Calculated properties

clean Si(001)-2×1, calculated in a cell of four dimers, reaction SiH4(g) → SiH3* + H* (dissociative adsorption) at the two atoms of one dimer (bare Si and bare Si), 1.18 nm² cell
functional: r²SCAN+rVV10
zero-point correction to the activation barrier (from the adsorbed state): -0.02 eV
zero-point correction to the transition-state energy (relative to the separated reactants): 0.02 eV
zero-point correction to the adsorption energy before reaction: 0.04 eV
zero-point correction to the reaction energy (from the separated reactants to the product): 0.06 eV